When the first transition state in the aqueous cleavage of the B-O bond of B(OH)2-OB(OH)2 (a cluster model of B2O3) by acid hydrolysis with H3O⁺ (3 further explicit waters, etchant at 1 mol/L, associative path; at this point: B-O forms) is calculated with B3LYP-D4/C-PCM, the B-O distance (bond to the leaving group) is 1.398 Å, the magnitude of the imaginary frequency is 227 cm-1, the B-O distance (forming bond) is 1.949 Å and the angle between the forming bond and the bond to the leaving group is 100 degrees. We ran ωB97X-D3(BJ) on gaseous B(OEt)2⁻ (singlet, anion of: diethoxoboron) and found that its B-O distance (center to ligand) is 1.416 Å and its O-B-O angle is 105 degrees. When gaseous BO2⁻ (singlet, anion of: boron dioxide) is calculated with ωB97X-D3(BJ), the B-O distance (center to ligand) is 1.264 Å and the O-B-O angle is 180 degrees. We ran PBE0-D3(BJ) on gaseous B(OMe)3 and found that its B-O distance (centre to ligand) is 1.363 Å, its intrinsic atomic orbital charge on the central B is 0.69 e and its Bader charge on the central B is 2.38 e.